{"compound": "GaN", "system": "nitrogen–gallium divacancy, charge +2, spin 1, about Cs symmetry, nucleus: Ga with 4 N at 1.92 to 1.95 Å, 1.92 Å from the atom with the most spin, mean of 2 alike", "method": "r²SCAN on HSE06 geometries", "CQ(⁶⁹Ga) [MHz]": -10.8, "atomic spin population (Voronoi partitioning) [electrons]": -0.006}